Simulation summary

Within PBEsol+SOC, cubic VPdSb (vanadium palladium antimonide) in F-43m (at 2.5 GPa) is found to have a net magnetic moment μ of 0.67 Bohr magnetons per atom.
Within DFT-PBEsol, orthorhombic ordered AlAs0.5Sb0.5 in Pmn2_1 (remark: doubtful) is found to have a mean high-frequency relative permittivity of 11.19, a mean κ_lat (T = 300 K) of 23.32 W/(m K), an orientation-averaged phonon thermal conductivity at 300 K for isotopically pure material of 23.61 W/(m K) and a directionally averaged long-wavelength refractive index of 3.345.
tetragonal CaMgSi (calcium magnesium silicide) in P4/nmm was studied in DFT-PBEsol, where its mean density of states in a window of roughly ±0.2 eV centred on E_F equals 0.126 states/eV per atom, its G_H equals 36.83 GPa, its isotropic Young's modulus in the Voigt–Reuss–Hill (VRH) scheme equals 89.03 GPa, its elastic tensor component C11 equals 104.0 GPa, its elastic tensor component C12 equals 16.62 GPa and its elastic tensor component C13 equals 31.21 GPa.
Zr2NbIr2 in Immm (on the lattice of Zr2NbCo2) was studied in DFT (LDA), where its calculated bandgap energy equals 0.00 eV.
Within MACE-MPA-0 (machine-learned potential), tetragonal TlNa2PS4 in I-42m (remark: without LO-TO splitting) is found to have a highest phonon wavenumber at q = 0 (without LO–TO splitting) of 496 cm^-1.
tetragonal ordered Mo0.5W1.5Nb in P4/mmm was studied in DFT-HSE06, where its mean density of states in a window of roughly ±0.4 eV centred on E_F equals 0.418 states/eV per atom and its highest zone-center phonon frequency of the computed cell equals 273.3 cm^-1.
δ-GaSe in P6_3mc (-2% strain applied along the [1-100] axis) was studied in PET-OMat-S+D3(BJ) (machine-learned potential), where its E(ε) − E(0) equals 2.660 meV/atom and its uniaxial stress (+ tensile, − compressive) equals -1.798 GPa.
Within DFT-PBEsol, KMgAsCl6 in P312 is found to have a G_H of 7.80 GPa, an isotropic Young's modulus in the Voigt–Reuss–Hill (VRH) scheme of 20.39 GPa, an elastic tensor component C11 of 38.93 GPa, an elastic tensor component C12 of 18.28 GPa and an elastic tensor component C13 of 11.55 GPa.
Within DFT-HSE06, hexagonal MgCuAs (magnesium copper arsenide) in P6_3/mmc (remark: doubtful) is found to have a calculated bandgap energy of 0.24 eV.
TaNi in Cmcm was studied in DFT-HSE06, where its lowest zone-centre optic mode frequency (negative when imaginary) equals 115.5 cm^-1.
Within r2SCAN+SOC, trigonal intermetallic CaLaZnCu in P3m1 is found to have an E_form of -0.13 eV atom⁻¹.
monoclinic ordered Na0.5Li1.5BeTeS in Cm was studied in DFT-HSE06, where its average distance from S to its 2 nearest neighbors equals 2.087 Å and its average distance from Te to its 2 nearest neighbors equals 2.527 Å.